Computed values

At the r²SCAN level, Pt_V in V₂N (P3̄1m, trigonal) shows a q_Bader(Pt) of -0.75 e, a Pt site moment, m(Pt) of 0 μ_B, a relaxation volume of 4.9 Å3, a minimum Pt-N distance of 2.10 angstrom and a minimum Pt-V distance of 2.62 angstrom.
According to r²SCAN, an added Pt atom in NbN (P-6m2) (having taken the site of one N, which it pushed off) has a q_Bader(Pt) of -0.91 e, a Pt site moment, m(Pt) of 0 μ_B, a relaxation volume of 27.0 Å3, a minimum Pt-N distance of 2.04 angstrom and a minimum Pt-Nb distance of 2.42 angstrom.
At the r2SCAN on r2SCAN+rVV10 geometries level, a surface Pt atom (bonded to 9 Pt, and to C of the adsorbate; 1.0 Å below the adsorbate-free surface's top heavy atom; one of 2 alike) beside the adsorbed product of the step Ru(dmbd)(CO)3 → Ru(dmbd)(CO)2* + CO* (dmbd = 2,3-dimethylbutadiene) on Pt(111)-(2×2) with 0.25 ML of O in fcc sites (coverage = 0.94/nm2) (remark: the program warned about the relaxation's electronic state; the product may have lower forms) shows an atoms-in-molecules (AIM) charge on Pt in the ground state of 0.00 e, a q_Bader(Pt) with the core hole (hole charge included) of 0.08 e and a range (max − min) of Pt 4f7/2 shifts over like atoms in the initial-state approximation of 0.39 eV.
According to r²SCAN, Pt_N in Mo₂N (I4₁/amd, tetragonal) has a q_Bader(Pt) of -1.30 e, a Pt site moment, m(Pt) of 0 μ_B, a relaxation volume of 19.3 Å3, a minimum Pt-Mo distance of 2.34 angstrom and a minimum Pt-N distance of 2.84 angstrom.
At the r²SCAN level, Pt on C's site in WC (P-6m2) shows a q_Bader(Pt) of -0.87 e, a Pt site moment, m(Pt) of 0 μ_B, a relaxation volume of 16.0 Å3, a minimum Pt-W distance of 2.40 angstrom and a minimum Pt-C distance of 2.83 angstrom.
At the r²SCAN level, an Pt atom occupying an Ta site in amorphous Ru₃₇Ta₃₇N₂₆ (arithmetic mean over sites) (remark: a learned potential made the glass) shows a QTAIM charge of Pt of -0.47 e, a volume enclosed by the zero-flux surfaces around Pt of 19.2 Å3, a magnetic moment of the platinum atom, m(Pt) of 0 μ_B and a nearest-neighbour distance from Pt of 2.23 angstrom.
According to r2SCAN on r2SCAN+rVV10 geometries, a Pt atom (bonded to 4 C, and to 2 Ge of the surface) of intact adsorbed Pt(MeCp)Me3 on Ge(100)-p(2×2) (clean, buckled dimers) (coverage = 0.78/nm2) (remark: partly dissociated, with a bond stretched by over 18%; at best metastable, as a reacted form is lower) has an atoms-in-molecules (AIM) charge on Pt in the ground state of 0.23 e, a q_Bader(Pt) with the core hole (hole charge included) of 0.18 e and an increase in the adsorbate's Bader electron population with the core hole (an overestimate of the charge transfer) of 0.52.